Calculated properties

- MoOCl4 on clean NiSi(010) (Pnma setting, b the shortest axis), not dissociated, surface concentration 0.89E14 cm-2: rev-vdW-DF2 (remark: may include a relaxation of the slab itself; the thin slab distorts; the surface is metastable, as it has a lower form; at best metastable, as a reacted form is lower in r2SCAN+rVV10) shortest O-Si bond length between adsorbate and surface 1.68 Å
- O2 on Si-terminated tetragonal MoSi2(112) with 7.3 preadsorbed O atoms per nm², supercell area of 1.24 nm²: rev-vdW-DF2 (remark: the surface itself rearranges; the layer rearranges into a lower form than its reference; an adsorbed state may be short-lived; it may split as it lands; the layer has a lower arrangement that the search missed; may include a further rebuilding of the surface) minimum adsorbate–surface O–Si distance 1.71 Å, O-O bond length of the adsorbed species 1.48 Å
- atomic O adsorbed on bare CoSi2(111), ending in a Si-Co-Si trilayer, 0.91/nm² coverage: r2SCAN+rVV10 (remark: a bond of the surface opens) shortest O-Si bond length between adsorbate and surface 1.71 Å
- CH3O adsorbed on Si-terminated PtSi(011) (axes b < a < c): rev-vdW-DF2 minimum adsorbate–surface O–Si distance 1.64 Å, intramolecular C–H bond length of the adsorbed species 1.10 Å, intramolecular C–O bond length of the adsorbed species 1.43 Å
- atomic O adsorbed on α-quartz SiO2(0001) with 9.7 F per nm², coverage 0.70 per nm²: r2SCAN+rVV10 (remark: a bond of the surface opens) shortest O-Si bond length between adsorbate and surface 1.65 Å, d(O_ads–O_surf), shortest 1.49 Å